| Crystal | System | Functional | Result |
|---|---|---|---|
| product complex of the gas-phase abstraction Ru(cod)(CO)3 + NH2 → Ru(cyclo[CH2CH2CHCHCH2CHCHCH])(CO)3 + NH3 | doublet; cod: 1,5-cyclooctadiene | ωB97X-D3(BJ) | entropy at 298 K and 1 bar relative to the separated reactants -108.3 J/(mol K); total Hirshfeld charge on the first reactant's atoms 0.10 e; net spin population on the first reactant's atoms 1.00 |
| prereaction complex for gas-phase formation of RuH$_3$(NH$_2$)(PF$_3$)$_3$ from RuH$_2$(PF$_3$)$_3$ and NH$_3$ by oxidative addition (OA) | spin multiplicity 1 | ωB97X-D3(BJ) | entropy at 298 K and 1 bar relative to the separated reactants -157.3 J/(mol K); total Hirshfeld charge on the first reactant's atoms -0.24 e |